First-principles data

r2SCAN ΔSCF on r2SCAN+rVV10 geometries predicts that a surface O atom (bonded to H and Si, and to Co of the adsorbate; level with the adsorbate-free surface's top heavy atom) beside the adsorbed product of the step O-H* + Co(iPr-amd)2 → O-Co(iPr-amd)* + HiPr-amd (iPr-amd = N,N'-diisopropylacetamidinato) on α-cristobalite SiO2(101) slab with single (Q3) silanols at a coverage of 4.9 nm⁻² (adsorbed at an areal density of 0.61/nm²) (remark: its lab check passed, but had no case like this; the product may have lower forms) has an O 1s core ionization energy (relative to the vacuum level of the surface with no adsorbate, calibrated using one experimental peak) of 539.16 eV, a ΔBE(O 1s) vs. the substrate peak of 1.19 eV, an O 1s BE shift from the substrate line (initial-state part only) of 1.09 eV and a final-state (screening) contribution to the O 1s binding energy shift from the substrate line of 0.10 eV.

PBE0-D3(BJ) on r2SCAN+rVV10 geometries gives one triplet O2 molecule in amorphous ZrO2 (at one cell's bottleneck, in a ring of 4 Zr and 4 O atoms, centred 1.43 Å from the nearest atom of the undisturbed glass, closest contact O to O 2.07 Å) (remark: not checked against measurements; a learned potential made the glass; the search can miss sites where the gas takes an electron or reacts; for the intact gas, which may also react with the glass; the gas is partly an ion, which semilocal DFT favours; some of the gas's spin passes to the glass; a lower path may be missing) an activation energy for permeation, from the gas phase to the top of the easiest path through the glass of 4.41 eV and a migration barrier from the lowest-energy site to the highest saddle point on the most favorable path through the glass of 3.32 eV.

r2SCAN predicts that an extra F atom in amorphous TaC (in one cell, at the highest saddle of the easiest endless path, with nearby atoms Ta 1.97, Ta 2.12, C 2.15 Å away) (remark: a learned potential made the glass; no mode is imaginary here, as the unstable one also moves the host) has a wavenumber of the lowest of three localised fluorine modes in a rigid host of 156 cm^-1, a second-highest of the three vibrational frequencies of F in the frozen host of 397 cm^-1 and a F vib. freq. (highest of 3, fixed host) of 615 cm^-1.

HSE06 on r2SCAN+rVV10 geometries gives Pca2₁ ZrO2 with 3.12% Zn on cation sites, compensated by vacancies on 1.56% of O sites (0% biaxially strained (001) film, disorder represented by a single Zr31ZnO63 SQS, concerted polarization flip along the tetragonal pathway) a calculated electronic band gap (at the transition state) of 5.37 eV.